DFT results

Compound & System & Theory & Remark & Broken backbonds per supercell \\
\hline
initially bare amorphous HfO2, after adsorbing 15.1 HF per nm² & 1.20 nm² cell & r2SCAN+rVV10 & a rebuilt layer, which a real surface needn't reach; one patch of a glass that a learned potential made & 19 \\
GaN(0001) having three Ga–OH and one Ga–H$_2$O per four top-layer Ga atoms, with 8.6 Ga–OH per nm² then converted to Ga–Br & lateral cell area of 1.05 nm² & r2SCAN+rVV10 & a rebuilt layer, which a real surface needn't reach; the polar slab has an unscreened field; the starting surface has a lower form & 6 \\
HBr-adsorbed β-Si$_3$N$_4$(10$\bar{1}$0) (2.3 molecules/nm², initially bare) & lateral cell area of 1.32 nm² & r2SCAN+rVV10 & a rebuilt layer, which a real surface needn't reach & 3 \\
N-adsorbed NiAl(110) (θ = 8.7 N/nm², initially adsorbate-free surface) & lateral cell area of 0.92 nm² & r2SCAN+rVV10 & a rebuilt layer, which a real surface needn't reach & 43 \\
reorganized amorphous Al$_2$O$_3$ surface with F after removal of 3.6 O/nm² and addition of 2 F in place of each & lateral cell area of 1.11 nm² & r2SCAN+rVV10 & a rebuilt layer, which a real surface needn't reach; one patch of a glass that a learned potential made & 12 \\
Ge(111), with one Cl on each top Ge atom, after adsorbing 2.4 O per nm² & 1.25 nm² cell & r2SCAN+rVV10 & a rebuilt layer, which a real surface needn't reach & 3 \\
diamond(100)-(2×1), with one H on each dimer atom, after adsorbing 2.0 O per nm² & lateral cell area of 1.01 nm² & r2SCAN+rVV10 & a rebuilt layer, which a real surface needn't reach & 1 \\
Cl-adsorbed ZrN(100) (θ = 14.3 Cl/nm², initially adsorbate-free surface) & lateral cell area of 0.84 nm² & r2SCAN+rVV10 & a rebuilt layer, which a real surface needn't reach; its electronic state is in doubt; the slab may be too thin; this coverage is unstable against its neighbours, or a lower structure was missed & 10 \\
initially bare rutile GeO2(110), after adsorbing 5.6 HF per nm² & 1.07 nm² cell & r2SCAN+rVV10 & sensitive to the slab's thickness & 0 \\
initially clean rutile SnO$_2$(110) with 2.3 O atoms per nm² each replaced by 2 F atoms & lateral cell area of 1.29 nm² & r2SCAN+rVV10 & sensitive to the slab's thickness & 0 \\
HCl-covered GaAs(110) (4.4 HCl/nm², initially bare) & lateral cell area of 1.35 nm² & r2SCAN+rVV10 & - & 0 \\
initially bare Mo(211), after adsorbing 2.1 S per nm² & 0.97 nm² cell & r2SCAN+rVV10 & r2SCAN+rVV10's magnetism here may be an artefact & 0 \\
initially unpassivated iridium (111) surface with oxygen adsorbed to an areal density of 23.6 atoms/nm² & lateral cell area of 0.76 nm² & r2SCAN+rVV10 & a rebuilt layer, which a real surface needn't reach; r2SCAN+rVV10's magnetism here may be an artefact & 49 \\
hydroxylated monoclinic ZrO2(001), with 7.5 bridging OH per nm², after adsorbing 3.7 HF per nm² & 1.07 nm² cell & r2SCAN+rVV10 & - & 0 \\